Calculated properties

[HSE06] ZrSnB2O6 (R-3): calculated band gap = 4.6 eV
[r2SCAN] VTi2BC2(010) surface (Cmcm): work function = 4.5 eV